[r2SCAN+rVV10] orthorhombic ZrGe (110) with a hexagonal Nb2GaC (0001) overlayer: work per unit area to separate the interface into two free surfaces = 3.38 J m⁻², shortest distance across the interface = 2.62 angstrom, contact potential = 1.03 eV
[r2SCAN+rVV10] Fm-3m Co(111) on P63/mmc Ru(0001): work per unit area to separate the interface into two free surfaces = 4.83 J m⁻², shortest distance across the interface = 2.40 angstrom, contact potential = 0.195 eV
[r2SCAN+rVV10] rhombohedral InSe (0001) with a hexagonal MgB2 (0001) overlayer (remark: this method failed a lab check: work of separation): work per unit area to separate the interface into two free surfaces = 1.36 J m⁻²
[r2SCAN+rVV10] P21/c Ba2TiO4(10-1) on Fd-3m La2Zr2O7(110): work per unit area to separate the interface into two free surfaces = 0.968 J m⁻², shortest distance across the interface = 2.04 angstrom, interfacial dipole = -0.832 eV
[r2SCAN+rVV10] tetragonal CdAs2 (110) with a cubic Al (111) overlayer (remark: this method failed a lab check: work of separation): work per unit area to separate the interface into two free surfaces = 0.911 J m⁻²
[r2SCAN+rVV10] cubic ZrOS (100) with a cubic BeS (110) overlayer, lattice match 2: work per unit area to separate the interface into two free surfaces = 0.795 J m⁻², shortest distance across the interface = 1.55 angstrom, interfacial dipole = -0.162 eV
[r2SCAN+rVV10] F-43m InAs(110) on Pm-3m KHgF3(110): work per unit area to separate the interface into two free surfaces = 1.24 J m⁻², shortest distance across the interface = 2.03 angstrom, interfacial dipole = -1.04 eV
[r2SCAN+rVV10] rhombohedral InF3 (01-12) with a cubic BeTe (110) overlayer: work per unit area to separate the interface into two free surfaces = 1.07 J m⁻², shortest distance across the interface = 1.51 angstrom, interfacial dipole = 0.285 eV
[r2SCAN+rVV10] cubic Au (110) with a cubic FeCo (110) overlayer: work per unit area to separate the interface into two free surfaces = 3.35 J m⁻², shortest distance across the interface = 2.57 angstrom, contact potential = -0.104 eV
[r2SCAN+rVV10] tetragonal HfGeO4 (001) with a cubic TiN (100) overlayer (remark: this method failed a lab check: work of separation): work per unit area to separate the interface into two free surfaces = 1.23 J m⁻²
[r2SCAN+rVV10] Fm-3m PbTe(100) on Pnma Sr3GeO(010): work per unit area to separate the interface into two free surfaces = 0.919 J m⁻², shortest distance across the interface = 2.24 angstrom, interfacial dipole = 1.69 eV
[r2SCAN+rVV10] Fm-3m Pt(111) on Cmcm FeAl6(001): work per unit area to separate the interface into two free surfaces = 4.89 J m⁻², shortest distance across the interface = 2.42 angstrom, contact potential = 1.20 eV
[r2SCAN+rVV10] orthorhombic Ta3N5 (001) with an orthorhombic Hf3AlN (001) overlayer (remark: this method failed a lab check: work of separation): work per unit area to separate the interface into two free surfaces = 3.49 J m⁻²
[r2SCAN+rVV10] tetragonal AlGaAs2 (112) [zincblende (110)] with a cubic KBr (110) overlayer: work per unit area to separate the interface into two free surfaces = 0.304 J m⁻², shortest distance across the interface = 2.41 angstrom, interfacial dipole = -1.33 eV
[r2SCAN+rVV10] tetragonal Ba2OTe (001) with a monoclinic LaNbO4 (110) overlayer: work per unit area to separate the interface into two free surfaces = 0.744 J m⁻², shortest distance across the interface = 2.64 angstrom, interfacial dipole = -0.460 eV
[r2SCAN+rVV10] Cu (111)/baddeleyite-structured ZrO2 (111) stack (remark: this method failed a lab check: a work of adhesion's change between two substrates): reversible work per unit area to separate the interface into two free surfaces = 0.990 J m⁻², interfacial work of adhesion (bounded above by 2γ of the metal) = 0.994 J m⁻², Young–Dupré contact angle = 118 degrees [experiment: Cu on ZrO2: work of adhesion 0.65 J/m² (liquid metal)]